Calculated properties

| Compound | Case | Functional | Remark | log10(R_Cu(111)/R_SiO₂) for uptake at 150 °C | log10(R_Cu(111)/R_SiO₂) for uptake at 250 °C | log10(R_Cu(111)/R_SiO₂) for uptake at 350 °C |
|---|---|---|---|---|---|---|
| clean Cu(111) vs. amorphous SiO₂ with 4.1 OH/nm² | initial uptake of tetrakis(dimethylamido)hafnium after the inhibitor butylphosphonic acid (100 Pa; a full layer wherever it stays), gas-phase precursor at a pressure of 10 Pa | transition-state theory on rev-vdW-DF2//r²SCAN+rVV10 (no better than guessing on published processes) | this method missed its lab check on sticking probabilities; first steps on ideal surfaces, not a film's selectivity; one patch of a glass that a learned potential made; the slab has a lower form; this approach missed its lab check on selectivity; uptake on Cu(111) may be too low; uptake on SiO2 is rough | -31.4 | -25.5 | -21.5 |